[r2SCAN+rVV10] melt-quenched amorphous Si₀.₅₃Al₀.₃₅P₀.₁₂O₁.₈₈₅ (remark: a learned potential made the glass): material density = 2.498 g/cm^3, E = 80.1 GPa, avg. CN of cations = 4.08, average distance between bonded atoms = 1.665 Å, formation energy per atom = -2.94 eV/atom
[r2SCAN+rVV10] melt-quenched amorphous Al₀.₆₂Si₀.₃₂Zr₀.₀₆O₁.₆₉ (remark: a learned potential made the glass): material density = 2.928 g/cm^3, E = 112 GPa, avg. CN of cations = 4.41, average distance between bonded atoms = 1.779 Å, formation energy per atom = -3.12 eV/atom
[r2SCAN+rVV10] melt-quenched amorphous Hf₀.₆₈Zr₀.₂₁Ti₀.₁₁O₂ (remark: a learned potential made the glass): material density = 8.014 g/cm^3, E = 135 GPa, avg. CN of cations = 6.32, average distance between bonded atoms = 2.094 Å, formation energy per atom = -3.66 eV/atom
[r2SCAN+rVV10] amorphous As23Ge11Si7Se59 (remark: a learned potential made the glass): material density = 4.073 g/cm^3, E = 13.4 GPa, ⟨CN⟩ = 2.60, average distance between bonded atoms = 2.390 Å, formation energy per atom = -0.163 eV/atom
[DFT-r2SCAN] amorphous W58B29Co13 (remark: a learned potential made the glass): material density = 15.66 g/cm^3, ⟨CN⟩ = 11.7, average distance between bonded atoms = 2.603 Å, formation energy per atom = 0.0990 eV/atom
[r2SCAN+rVV10] amorphous Al65Ti19Hf16 oxide (remark: a learned potential made the glass): material density = 4.670 g/cm^3, E = 158 GPa, avg. CN of cations = 5.24, average distance between bonded atoms = 1.909 Å, formation energy per atom = -3.32 eV/atom
[r2SCAN+rVV10] melt-quenched amorphous Bi₀.₅₈Pb₀.₁₉Hf₀.₁₈Ti₀.₀₅O₁.₅₂ (remark: a learned potential made the glass): material density = 8.350 g/cm^3, E = 49.0 GPa, avg. CN of cations = 5.01, average distance between bonded atoms = 2.227 Å, formation energy per atom = -1.90 eV/atom
[r2SCAN+rVV10] melt-quenched amorphous Al₀.₆₈Hf₀.₁₉Ti₀.₁₃O₁.₆₆ (remark: a learned potential made the glass): material density = 4.775 g/cm^3, E = 152 GPa, avg. CN of cations = 5.07, average distance between bonded atoms = 1.897 Å, formation energy per atom = -3.34 eV/atom
[r2SCAN+rVV10] melt-quenched amorphous Si₀.₅₅La₀.₃₆Mg₀.₀₉O₁.₇₃ (remark: a learned potential made the glass): material density = 4.129 g/cm^3, E = 74.2 GPa, avg. CN of cations = 5.26, average distance between bonded atoms = 2.106 Å, formation energy per atom = -3.29 eV/atom
[r2SCAN+rVV10] melt-quenched amorphous Hf₀.₅₄La₀.₄₆O₁.₇₇ (remark: a learned potential made the glass): material density = 7.796 g/cm^3, E = 109 GPa, avg. CN of cations = 6.53, average distance between bonded atoms = 2.299 Å, formation energy per atom = -3.76 eV/atom
[r2SCAN+rVV10] Zr20.5La11.5Al3.9O64.1 glass (remark: a learned potential made the glass): material density = 5.594 g/cm^3, E = 116 GPa, avg. CN of cations = 6.42, average distance between bonded atoms = 2.241 Å, formation energy per atom = -3.67 eV/atom
[r2SCAN+rVV10] melt-quenched amorphous As₂₀Sb₂₇Te₅₃ (remark: a learned potential made the glass): material density = 5.697 g/cm^3, E = 21.0 GPa, ⟨CN⟩ = 2.62, average distance between bonded atoms = 2.792 Å, formation energy per atom = 0.0489 eV/atom
[r2SCAN+rVV10] melt-quenched amorphous Sb₄₂Se₃₃Te₂₅ (remark: a learned potential made the glass): material density = 5.544 g/cm^3, E = 21.0 GPa, ⟨CN⟩ = 2.57, average distance between bonded atoms = 2.757 Å, formation energy per atom = -0.105 eV/atom
[r2SCAN+rVV10] melt-quenched amorphous Ga₀.₇Sn₀.₃O₁.₆₅ (remark: a learned potential made the glass): material density = 5.764 g/cm^3, E = 131 GPa, avg. CN of cations = 5.04, average distance between bonded atoms = 1.958 Å, formation energy per atom = -1.92 eV/atom
[r2SCAN+rVV10] melt-quenched amorphous Zr₀.₅₁Hf₀.₂₉Lu₀.₁₂Ti₀.₀₈O₁.₉₄ (remark: a learned potential made the glass): material density = 6.981 g/cm^3, E = 144 GPa, avg. CN of cations = 6.43, average distance between bonded atoms = 2.128 Å, formation energy per atom = -3.67 eV/atom
[r2SCAN+rVV10] melt-quenched amorphous Hf₀.₅₇Al₀.₄₃OxNy (N/(N+O) = 0.21) (remark: a learned potential made the glass): material density = 7.437 g/cm^3, E = 163 GPa, avg. CN of cations = 5.43, average distance between bonded atoms = 2.018 Å, formation energy per atom = -3.07 eV/atom